Within r²SCAN, V10Si6B (space group P-31m) is found to have a PDOS(E_F) of vanadium 3d orbitals per eV per atom of V of 0.90, a PDOS(E_F) of silicon 3p orbitals per eV per atom of Si of 0.064 and a PDOS(E_F) of boron 2p orbitals per eV per atom of B of 0.040.
Fe2PdPt (space group Cmmm) was studied in r²SCAN, where its PDOS(E_F) of iron 3d orbitals per eV per atom of Fe equals 0.78, its PDOS(E_F) of palladium 4d orbitals per eV per atom of Pd equals 0.16 and its PDOS(E_F) of platinum 5d orbitals per eV per atom of Pt equals 0.18.
Within r²SCAN, La2Pd4SbAs3 (space group P-4m2) is found to have a PDOS(E_F) of arsenic 4p orbitals per eV per atom of As of 0.44.
RbTi5Se8 (space group C2/m) was studied in r²SCAN, where its PDOS(E_F) of titanium 3d orbitals per eV per atom of Ti equals 0.99 and its PDOS(E_F) of selenium 4p orbitals per eV per atom of Se equals 0.064.
Within r²SCAN, RuInSn2 (space group Cmcm) is found to have a PDOS(E_F) of ruthenium 4d orbitals per eV per atom of Ru of 0.66, a PDOS(E_F) of indium 5s orbitals per eV per atom of In of 0.12, a PDOS(E_F) of indium 5p orbitals per eV per atom of In of 0.22, a PDOS(E_F) of tin 5s orbitals per eV per atom of Sn of 0.048 and a PDOS(E_F) of tin 5p orbitals per eV per atom of Sn of 0.28.
ErNiSi3 (space group Cmmm) was studied in r²SCAN, where its PDOS(E_F) of erbium 5d orbitals per eV per atom of Er equals 0.42, its PDOS(E_F) of nickel 3d orbitals per eV per atom of Ni equals 0.22 and its PDOS(E_F) of silicon 3p orbitals per eV per atom of Si equals 0.14.
Y2InS (space group R-3m) was studied in r2SCAN+rVV10, where its PDOS(E_F) of yttrium 4d orbitals per eV per atom of Y equals 0.68, its PDOS(E_F) of indium 5s orbitals per eV per atom of In equals 0.014, its PDOS(E_F) of indium 5p orbitals per eV per atom of In equals 0.32 and its PDOS(E_F) of sulfur 3p orbitals per eV per atom of S equals 0.039.
NiRh4Ir (space group Cmc2_1) was studied in r²SCAN, where its PDOS(E_F) of nickel 3d orbitals per eV per atom of Ni equals 1.24, its PDOS(E_F) of rhodium 4d orbitals per eV per atom of Rh equals 1.22 and its PDOS(E_F) of iridium 5d orbitals per eV per atom of Ir equals 1.01.
Y3Sb2Se (space group Immm) was studied in r2SCAN+rVV10, where its PDOS(E_F) of yttrium 4d orbitals per eV per atom of Y equals 0.45, its PDOS(E_F) of antimony 5s orbitals per eV per atom of Sb equals 0.003, its PDOS(E_F) of antimony 5p orbitals per eV per atom of Sb equals 0.087 and its PDOS(E_F) of selenium 4p orbitals per eV per atom of Se equals 0.048.
Within r²SCAN, Ni3InGe2 (space group P6/mmm) is found to have a PDOS(E_F) of nickel 3d orbitals per eV per atom of Ni of 0.29, a PDOS(E_F) of indium 5s orbitals per eV per atom of In of 0.038, a PDOS(E_F) of indium 5p orbitals per eV per atom of In of 0.15, a PDOS(E_F) of germanium 4s orbitals per eV per atom of Ge of 0.029 and a PDOS(E_F) of germanium 4p orbitals per eV per atom of Ge of 0.22.
Within r²SCAN, trivanadium silicide (space group I-42m) is found to have a PDOS(E_F) of vanadium 3d orbitals per eV per atom of V of 0.62 and a PDOS(E_F) of silicon 3p orbitals per eV per atom of Si of 0.055.
CaRu2Al2B (space group P4/mmm) was studied in r²SCAN, where its PDOS(E_F) of calcium 3d orbitals per eV per atom of Ca equals 0.30, its PDOS(E_F) of ruthenium 4d orbitals per eV per atom of Ru equals 0.43, its PDOS(E_F) of aluminum 3p orbitals per eV per atom of Al equals 0.34 and its PDOS(E_F) of boron 2p orbitals per eV per atom of B equals 0.12.
CrMnIrSi (space group F-43m) was studied in r²SCAN, where its PDOS(E_F) of chromium 3d orbitals per eV per atom of Cr equals 0.99, its PDOS(E_F) of manganese 3d orbitals per eV per atom of Mn equals 0.069, its PDOS(E_F) of iridium 5d orbitals per eV per atom of Ir equals 0.18 and its PDOS(E_F) of silicon 3p orbitals per eV per atom of Si equals 0.10.
Ce2UOs3 (space group R-3m) was studied in r²SCAN, where its PDOS(E_F) of cerium 5d orbitals per eV per atom of Ce equals 0.31, its PDOS(E_F) of cerium 4f orbitals per eV per atom of Ce equals 1.39, its PDOS(E_F) of uranium 6d orbitals per eV per atom of U equals 0.44, its PDOS(E_F) of uranium 5f orbitals per eV per atom of U equals 1.35 and its PDOS(E_F) of osmium 5d orbitals per eV per atom of Os equals 0.19.
Pa3Ni4Si4 (space group Immm) was studied in r²SCAN, where its PDOS(E_F) of protactinium 6d orbitals per eV per atom of Pa equals 0.47, its PDOS(E_F) of protactinium 5f orbitals per eV per atom of Pa equals 1.35, its PDOS(E_F) of nickel 3d orbitals per eV per atom of Ni equals 0.38 and its PDOS(E_F) of silicon 3p orbitals per eV per atom of Si equals 0.20.
Within r²SCAN, Gd2Au (space group Pnma) is found to have a PDOS(E_F) of gadolinium 5d orbitals per eV per atom of Gd of 0.79, a PDOS(E_F) of gadolinium 4f orbitals per eV per atom of Gd of 0.042 and a PDOS(E_F) of gold 5d orbitals per eV per atom of Au of 0.072.